Simulation summary

| Formula | Symmetry | System | Method | Remark | Result | experiment |
|---|---|---|---|---|---|---|
| h-MgO | P6<sub>3</sub>/mmc, hexagonal | -0.75% biaxial strain in the (11-20) plane | r²SCAN | - | total energy per atom referenced to zero strain 0.733 meV/atom; mean in-plane stress σ<sub>∥</sub> (positive = tensile) -1.529 GPa | - |
| beta-MoB | Cmcm | +1.2% biaxial strain in the (100) plane | HSEsol | - | lowest zone-center optical phonon frequency (negative if imaginary) 207.9 1/cm | - |
| orthorhombic S | C222<sub>1</sub>, orthorhombic | -0.75% biaxial strain in the (001) plane | DD-RSH-CAM | - | calculated electronic band gap 3.4 eV | unstrained S (Fddd): band gap = 2.5 eV |
| Mg3Cu2Pb | P4/mmm | - | GGA-PBEsol | - | V/N 18 Å3/atom | - |
| MoSe2 | P42/mnm | - | r²SCAN | - | electronic density of states near the Fermi level (within about 0.2 eV) 0.672 states/eV per atom | - |
| cubic AgSc<sub>2</sub>Au | Fm-3m, cubic | - | r²SCAN-L | - | V/N 20 Å3/atom | - |
| orthorhombic CsCuF<sub>5</sub> | Immm, orthorhombic | - | GGA-PBEsol | - | density 4.260 g/cc; lattice constant a 3.937 Å; lattice parameter b 6.783 Å; c 8.510 Å | - |
| cubic AgTeF<sub>6</sub> | Fm-3m, cubic | +0.8% biaxial strain in the (111) plane | PET-MAD-S 1.6 (machine-learned potential) | without LO-TO splitting | highest-frequency Γ mode without LO–TO splitting 452 1/cm | - |
| La2PtO2 | I4/mmm | - | sX-LDA | - | calculated smallest direct gap 1.345 eV | - |
| trigonal TlGa<sub>2</sub>Al<sub>3</sub>As<sub>6</sub> | P3m1, trigonal | - | r²SCAN+SOC | - | hole eff. mass (directional harmonic avg.) 0.135 mₑ | - |
| monoclinic K<sub>3</sub>AgZn<sub>2</sub>Se<sub>4</sub> | Cm, monoclinic | - | GGA-PBEsol | - | static dielectric constant κ 12 | - |
| CdSnPAs | R3m | - | LDA | - | formation energy per atom 0.0 eV per atom | - |